the gas-phase ligand exchange Zr(N(CH3)2)4 + Zn(C2H5)2 → Zr(N(CH3)2)3(C2H5) + Zn(N(CH3)2)(C2H5) was studied in ωB97X-D3(BJ), where its Zr-N distance (reacting bond in the first reactant) equals 2.05 Å, its Zr-N Mayer bond order (reacting bond in the first reactant) equals 0.90, its Hirshfeld charge on the Zr in the first reactant equals 0.67 e, its Zn-C distance (reacting bond in the second reactant) equals 1.96 Å, its Zn-C Mayer bond order (reacting bond in the second reactant) equals 0.97 and its Hirshfeld charge on the Zn in the second reactant equals 0.48 e.